Simulation summary

(103) Ag2CuSbTe4 surface [I-42m] by r2SCAN+rVV10 → surface energy 0.41 J/m²
BaMg5Cu2 [Immm], (100) surface by DFT-r2SCAN → surface energy 0.75 J/m²
(331) Rh2NbIn surface [Fm-3m] by r2SCAN+rVV10 → surface energy 1.85 J/m²
(201) Y8MnSc7O24 surface [P-1] by DFT-r2SCAN → surface energy 1.28 J/m²
(010) MgNiGeO4 surface [Imma] by r2SCAN+U → surface energy 1.94 J/m²
(211) Sr2Ag2Al surface [Immm] by DFT-r2SCAN → surface energy 0.67 J/m²
(13-1) Sr8Hf7ZrN16 surface [C2/m] by DFT-r2SCAN → surface energy 1.01 J/m²
(31-2) Ti4InN surface [C2/m] by DFT-r2SCAN → surface energy 1.73 J/m²
LaTa3O9 [P21/m], (10-2) surface by DFT-r2SCAN → surface energy 0.63 J/m²
Hf4N3 [C2/m], (101) surface by DFT-r2SCAN → surface energy 1.74 J/m²
Co4Pt [P21/m], (20-1) surface by r2SCAN+rVV10 → surface energy 2.54 J/m²
CsTmCdSe3 [Cmcm], (130) surface by r2SCAN+rVV10 → surface energy 0.45 J/m²